When a surface O atom (bonded to 5 Al; 2.2 Å below the adsorbate-free surface's top heavy atom) beside reacted Ta(NMe2)5 (split into C8H24N4Ta (on Al and O) and C2H6N (on Al)) on clean α-Al₂O₃(0001) (adsorption density 0.73 nm⁻²) is calculated with r2SCAN on r2SCAN+rVV10 geometries (remark: other products may be lower), the Bader charge of O (ground state) is -1.70 e and the Bader charge of O (with the core hole, counting its charge) is -0.99 e.
We ran r2SCAN on r2SCAN+rVV10 geometries on a surface O atom (bonded to 2 Si; 3.8 Å below the adsorbate-free surface's top heavy atom) beside reacted XeF2 (split into Xe (with no bond to the surface), CH3F (with CH3 from the slab, with no bond to the surface) and F (on Si)) on amorphous SiO2 with 4.1 Si-CH3 per nm² (coverage 0.69 per nm²) (remark: one small patch, and a learned potential made the glass; other products may be lower) and found that its Bader charge of O (ground state) is -1.62 e and its Bader charge of O (with the core hole, counting its charge) is -0.90 e.
When a surface O atom (bonded to 2 Hf, and to C of the adsorbate; level with the adsorbate-free surface's top heavy atom) beside intact adsorbed acetic acid on bare monoclinic HfO2(-111) (coverage 0.76 per nm²) is calculated with r2SCAN on r2SCAN+rVV10 geometries (remark: at best metastable, as a reacted form is lower), the Bader charge of O (ground state) is -1.26 e and the Bader charge of O (with the core hole, counting its charge) is -0.75 e.